Simulation summary

- CO2 (P42/mnm, tetragonal): PBEsol (remark: doubtful: it includes the strain energy of another functional's geometry) energy of formation -1.31 eV per atom
- ordered Ga0.4Al0.6Sb (Cm, monoclinic): r2SCAN energy of formation -0.24 eV per atom
- tantalum molybdenum nitride (Ta3MoN2) (P3m1, trigonal): PBEsol energy of formation -0.75 eV per atom
- intermetallic Sr2Pd3CuBi4 (P-4m2, tetragonal): PET-MAD-S 1.6 (machine-learned potential) energy of formation -0.55 eV per atom